DFT results

Task: estimate the HSE06 result for defect complex of N_O and F near the interface of amorphous Al2O3 on amorphous InGaZnO4 (at a depth of 0.2 Å in amorphous InGaZnO4 from interface 1) (remark: one site in one model; its depth differs with its charge; not checked against measurements).
Answer: E_bind of F (isolated-atom reference, positive = stable against loss of the atom), same charge +1 with and without the atom 3.83 eV, E_bind of F (isolated-atom reference, positive = stable against loss of the atom), same charge 0 with and without the atom 3.80 eV, E_bind of F (isolated-atom reference, positive = stable against loss of the atom), same charge -1 with and without the atom 3.75 eV and dissociation energy for release of a free F atom, EF = E_CBM of a-InGaZnO4 4.01 eV

Q: What does HSE06 on r2SCAN+rVV10 geometries give for La/Ta co-substituted HfO2 (monoclinic, P21/c) with cation fractions of 6.25% and 6.25%, respectively (0% biaxial strain relative to the polar phase's (001) plane, lowest-energy orientation for this phase, one Hf28La2Ta2O64 SQS cell) (remark: not checked against measurements)?
A: The energy of the highest filled state with respect to the polar Pca2_1 film's, with the anions as the alignment reference is -0.01 eV and the CBM relative to the polar Pca21 film's CBM, anion-aligned is -0.07 eV.

Q: What does ωB97M-V/C-PCM//B3LYP-D4 give for the aqueous oxidation of the Si-Si bond of SiF3-Si(SiH3)(GeH3)2 (a cluster model of SiGe) by peracetic acid (3 further explicit waters, etchant at 1 mol/L, multistep oxidation) (remark: this method missed its lab check)?
A: The ΔGRC relative to isolated reactants (T = 25 °C) is 29.5 kJ/mol, the free energy of TS1 (Si–O formation with H transfer) relative to the isolated reactants at 25 °C is 45.0 kJ/mol, the ΔG of the adduct intermediate with respect to the separate reactants at 25 °C is 50.5 kJ/mol, the ΔG‡ of TS2 for Si–O formation with Si–Si cleavage, O–O cleavage and H transfer at 25 °C, measured from the separated reactants is 49.8 kJ/mol and the relative Gibbs energy of the post-reaction complex (25 °C, separated reactants as zero) is -486.3 kJ/mol.

Q: What does PBEsol give for the band of the Hf-Cl stretch of Cl bonded to Hf (one mode per cell) at the reacting site after the step O-HfCl3* + H2O → O-HfCl2(OH)* + HCl (earlier: HfCl4 binds at O-H and loses Cl as HCl) on hydroxylated (-111) surface of monoclinic ZrO2 with 4.5 bridging OH groups per nm² (cell area 1.3 nm²) (remark: not checked against measurements; the product may have lower forms; less sure, as it couples to atoms that were held)?
A: The out-of-plane IR intensity per cell is 8.0 km/mol.